First-principles data

At the r2SCAN+rVV10 shifted to the HSE06 gap level, YHAt2 (space group P63/mmc) shows an onset of direct absorption at 1 per μm of 3.51 eV, a calculated onset above band gap of 0.35 eV, an onset of direct absorption at 10 per μm of 3.64 eV, a direct absorption at 589 nm of 0.00 per μm and an efficiency of an ideal solar cell 0.5 μm thick by direct absorption of 1.1 %.

According to r2SCAN shifted to the HSE06 gap, Cs3NaCr2O8 (space group P-3m1) has an onset of direct absorption at 1 per μm of 4.49 eV, a calculated onset above band gap of 0.00 eV, an onset of direct absorption at 10 per μm of 4.63 eV, a direct absorption at 589 nm of 0.00 per μm and an efficiency of an ideal solar cell 0.5 μm thick by direct absorption of 0.0 %.

At the r2SCAN+rVV10 shifted to the HSE06 gap level, FrH2I (space group Pmmn) shows an onset of direct absorption at 1 per μm of 5.43 eV, a calculated onset above band gap of 0.15 eV, an onset of direct absorption at 10 per μm of 5.57 eV, a direct absorption at 589 nm of 0.00 per μm and an efficiency of an ideal solar cell 0.5 μm thick by direct absorption of 0.0 %.

According to r2SCAN+rVV10 shifted to the HSE06 gap, Rb4KTl3Cl8 (space group R-3m) has an onset of direct absorption at 1 per μm of 4.91 eV, a calculated onset above band gap of 0.13 eV, an onset of direct absorption at 10 per μm of 5.37 eV, a direct absorption at 589 nm of 0.00 per μm and an efficiency of an ideal solar cell 0.5 μm thick by direct absorption of 0.0 %.

At the r2SCAN+rVV10 shifted to the HSE06 gap level, FrAs4O6Br (space group P6/mmm) shows an onset of direct absorption at 1 per μm of 4.61 eV, a calculated onset above band gap of 0.37 eV, an onset of direct absorption at 10 per μm of 4.68 eV, a direct absorption at 589 nm of 0.00 per μm and an efficiency of an ideal solar cell 0.5 μm thick by direct absorption of 0.0 %.

According to r2SCAN+rVV10 shifted to the HSE06 gap, stannous fluoride (space group Cc) has an onset of direct absorption at 1 per μm of 4.35 eV, a calculated onset above band gap of 0.33 eV, an onset of direct absorption at 10 per μm of 4.68 eV, a direct absorption at 589 nm of 0.00 per μm and an efficiency of an ideal solar cell 0.5 μm thick by direct absorption of 0.0 %.

According to r2SCAN+rVV10 shifted to the HSE06 gap, SnC5ONH4SCl (space group P-1) has an onset of direct absorption at 1 per μm of 3.45 eV, a calculated onset above band gap of 0.12 eV, an onset of direct absorption at 10 per μm of 3.70 eV, a direct absorption at 589 nm of 0.00 per μm and an efficiency of an ideal solar cell 0.5 μm thick by direct absorption of 1.4 %.

At the r2SCAN shifted to the HSE06 gap level, TlBS3 (space group P21/c) shows an onset of direct absorption at 1 per μm of 2.98 eV, a calculated onset above band gap of 0.40 eV, an onset of direct absorption at 10 per μm of 3.27 eV, a direct absorption at 589 nm of 0.00 per μm and an efficiency of an ideal solar cell 0.5 μm thick by direct absorption of 4.5 %.

According to r2SCAN+rVV10 shifted to the HSE06 gap, Ba3SrCl8 (space group I4/mmm) has an onset of direct absorption at 1 per μm of 6.95 eV, a calculated onset above band gap of 0.34 eV, an onset of direct absorption at 10 per μm of 7.46 eV, a direct absorption at 589 nm of 0.00 per μm and an efficiency of an ideal solar cell 0.5 μm thick by direct absorption of 0.0 %.

At the r2SCAN+rVV10 shifted to the HSE06 gap level, K2ScP2S7 (space group P-1) shows an onset of direct absorption at 1 per μm of 3.34 eV, a calculated onset above band gap of 0.10 eV, an onset of direct absorption at 10 per μm of 3.65 eV, a direct absorption at 589 nm of 0.00 per μm and an efficiency of an ideal solar cell 0.5 μm thick by direct absorption of 2.0 %.

According to r2SCAN+rVV10 shifted to the HSE06 gap, C13H11N3OS (space group P-1) has an onset of direct absorption at 1 per μm of 3.79 eV, a calculated onset above band gap of 0.06 eV, an onset of direct absorption at 10 per μm of 3.79 eV, a direct absorption at 589 nm of 0.00 per μm and an efficiency of an ideal solar cell 0.5 μm thick by direct absorption of 0.3 %.

According to r2SCAN shifted to the HSE06 gap+SOC, Rb8I4Br3Cl (space group R-3m) has an onset of direct absorption at 1 per μm of 4.74 eV, a calculated onset above band gap of 0.18 eV, an onset of direct absorption at 10 per μm of 5.82 eV, a direct absorption at 589 nm of 0.00 per μm and an efficiency of an ideal solar cell 0.5 μm thick by direct absorption of 0.0 %.

According to r2SCAN shifted to the HSE06 gap, Ca2HfH8 (space group Imm2) has an onset of direct absorption at 1 per μm of 3.51 eV, a calculated onset above band gap of 0.18 eV, an onset of direct absorption at 10 per μm of 3.83 eV, a direct absorption at 589 nm of 0.00 per μm and an efficiency of an ideal solar cell 0.5 μm thick by direct absorption of 1.1 %.

According to r2SCAN+rVV10 shifted to the HSE06 gap, RbNaAl2Cl8 (space group R-3) has an onset of direct absorption at 1 per μm of 7.12 eV, a calculated onset above band gap of 0.19 eV, an onset of direct absorption at 10 per μm of 7.83 eV, a direct absorption at 589 nm of 0.00 per μm and an efficiency of an ideal solar cell 0.5 μm thick by direct absorption of 0.0 %.

According to r2SCAN+U shifted to the HSE06 gap, Ba2CrO4 (space group P21/c) has an onset of direct absorption at 1 per μm of 3.64 eV, a calculated onset above band gap of 0.21 eV, an onset of direct absorption at 10 per μm of 3.79 eV, a direct absorption at 589 nm of 0.00 per μm and an efficiency of an ideal solar cell 0.5 μm thick by direct absorption of 0.8 %.

At the r2SCAN shifted to the HSE06 gap level, RbBiIF3 (space group C2/m) shows an onset of direct absorption at 1 per μm of 4.10 eV, a calculated onset above band gap of 0.10 eV, an onset of direct absorption at 10 per μm of 4.31 eV, a direct absorption at 589 nm of 0.00 per μm and an efficiency of an ideal solar cell 0.5 μm thick by direct absorption of 0.0 %.